LAK on r2SCAN geometries run on Sb-doped Si3Ge (P-4m2, 2.08% of Si sites substituted, 7.5×10²⁰ cm⁻³), ordered alloy, periodic array of neutral dopants, site beside 2 Si and 2 Ge, at the undoped r2SCAN lattice, site symmetry mm2, no spin-orbit coupling (remark: not checked against measurements; another form is close in energy, and other methods may prefer it; the sampled k-points may miss some valleys) finished: EF − E_CBM = 0.355 eV
CCSD(T)//ωB97X-D3(BJ) run on Ga + F dissociation channel of the isolated GaF molecule (remark: not checked against measurements) finished: bond dissociation energy D_0 = 5.99 eV
r2SCAN on r2SCAN+rVV10 geometries run on hydrogenated amorphous silicon carbide (SiC:H) with 42% H (modelled as Si40C44H60), reaction Si-CH3 + NH3 → Si-NH2 + CH4 of one molecule with one Si-CH3 bond, at one 1.89 Å bond picked as typical, with the attacked Si bonded to 4 C, and the leaving C to 3 H and 1 Si at angles of 104°, 109° and 122° to the bond (remark: the same calculation in r2SCAN+rVV10 missed its lab check on reaction energies; the glass is a bond-switching model) finished: E(reacted glass) + E(gas-phase by-product) − E(pristine glass) − E(gas-phase reactant) = -0.80 eV
r2SCAN-D4/SMD//B3LYP-D4 run on HF2⁻-mediated Si–O bond scission in the SiO2 model cluster Si(OH)3-OSiH3 in water, 1 further explicit water, etchant at 1 mol/L, associative path (remark: this method missed its lab check; with so few waters the separated reactants lie too high, so the etchant seems too reactive) finished: overall free-energy barrier ΔG‡ (25 °C, largest climb from the reactants or any earlier minimum) = 37.5 kJ/mol, per-bond log10 TST rate (rate in s⁻¹) for 1 M etchant at T = 25 °C = 6.2
B2GP-PLYP-D3(BJ)//ωB97X-D3(BJ) run on I⁻ + Y channel in DEA to gaseous YI (remark: not checked against measurements; an atom's spin-orbit lowering may be too small) finished: thermochemical threshold at 0 K = 0.95 eV
PW6B95-D3(BJ)//ωB97X-D3(BJ) run on the reactant complex of the gas-phase reaction RuO4 + Si(NH2)(OSiH3)3 → RuO3(OSi(OSiH3)3)(NH2), singlet; second reactant: a molecular model of an amino group on oxide; surface modeled: silicon oxynitride (remark: not checked against measurements) finished: ΔH(298 K) relative to separated reactants = -24.6 kJ/mol
ωB97X-D3(BJ) run on gaseous XeF3⁻, singlet, anion of: xenon trifluoride finished: ZPE = 0.106 eV
r²SCAN run on low-density non-crystalline InGaZnO4 (mass density 5.53 g/cm³), O atom (bonded to 2 In, 1 Ga and 1 Zn; 3.04 Å from the defect) at an O vacancy holding one H (charge +1; as H on metal; the missing O was bonded to 1 Ga and 2 Zn; nearest metals Ga at 1.7 Å, Zn at 2.0 Å, Ga at 3.0 Å, Zn at 3.1 Å and Ga at 3.7 Å) (remark: not checked against measurements; a learned potential made the glass; without the cell's charged background, about 0.2 eV higher per unit of positive charge; with the core hole its sign may differ) finished: ΔEB(O 1s, initial state) with respect to the pristine-film O average = 0.39 eV, change in the atom's initial-state O 1s binding energy on introducing the defect = 0.16 eV
B2GP-PLYP-D3(BJ)//ωB97X-D3(BJ) run on gas-phase ion-pair formation e⁻ + SeHEt → SeH⁻ + C2H5⁺ + e⁻ (remark: not checked against measurements) finished: thermochemical threshold at 0 K = 8.58 eV
ωB97M-V//ωB97X-D3(BJ) run on WO2Cl⁺ + Cl + 2e⁻ channel in electron ionization of gaseous WO2Cl2 (remark: not checked against measurements) finished: thermochemical threshold at 0 K = 14.13 eV
GGA-PBEsol run on tetragonal polymorph of Hf0.5Zr0.5O2 (P42/nmc) with titanium replacing 6.25% of the host cations, epitaxially strained to the (111) plane of the polar phase at -3% biaxial strain, in its own lowest-energy orientation, single Hf15Zr15Ti2O64 SQS (remark: not checked against measurements; the tetragonal cell is distorted, and is tetragonal only on average) finished: calculated energy band gap (counting any defect levels) = 3.04 eV
HSE06 ΔSCF run on SiO2 on Si(110), Si atom (bonded to 2 O at 1.64 to 1.68 Å and 2 Si at 2.35 to 2.37 Å; 2.4 Å from the defect's centre; 0.9 Å into the Si from the interface) at a Si vacancy (charge 0; 1.0 Å into the Si from the interface) in a stack (remark: atoms' shifts narrowly missed their lab check; one small model of the interface; atoms move off their sites; the frozen core made Si's shifts 12% too large in test molecules) finished: XPS binding-energy shift of Si 2p from the same atom's defect-free value = 1.03 eV